r²SCAN run on Rb2Zn2O3 (C2/m) finished: formation energy = -1.48 eV per atom
r²SCAN run on AuScSeS (P3m1) finished: formation energy = -1.16 eV per atom
r²SCAN run on CaSnO₃ (I4/mcm) finished: formation energy = -2.43 eV per atom
r²SCAN run on MgZn7O8 (Cm) finished: formation energy = -1.79 eV per atom
r2SCAN+rVV10 run on CdTeI (C2/m) finished: formation energy = -0.50 eV per atom
r²SCAN run on delta-Gd₂Si₂O₇ (Pnma) finished: formation energy = -3.44 eV per atom
r²SCAN run on Lu₆WO₁₂ (R3̄) finished: formation energy = -3.58 eV per atom
r²SCAN run on Ra₁₀(PO₄)₆S (P3̄) finished: formation energy = -3.02 eV per atom
GGA-PBEsol run on Y₅Se₇ (C2/m) finished: formation energy = -1.91 eV per atom
r2SCAN+rVV10 run on wurtz-stannite Ag₂CdSiS₄ finished: formation energy = -0.56 eV per atom
B3LYP run on ZnS (R3m) finished: formation energy = -1.02 eV per atom [experimental value: ZnS (phase not stated): formation enthalpy -206 kJ/mol (298 K)]
r2SCAN+rVV10 run on SmThN₂ (R3̄m) finished: formation energy = -1.83 eV per atom
r2SCANh run on defect zinc-blende Si₃P₄ finished: formation energy = -0.14 eV per atom
r²SCAN run on β-NbON finished: formation energy = -2.00 eV per atom
HSE run on Ba3MgTa2O9 (P63/mmc) finished: formation energy = -3.09 eV per atom
r2SCAN+U run on MnCrO₄ (Cmcm) finished: formation energy = -1.89 eV per atom